Computed values

GeSiO<sub>4</sub> (C2), pressure: 12 GPa
functional: LDA
CBM effective mass: 0.50 m_e

GeSi<sub>2</sub>N<sub>4</sub> (Pm), uniaxial strain ∥ [100]: -3%
functional: GFN1-xTB (tight binding)
CBM effective mass: 0.88 m_e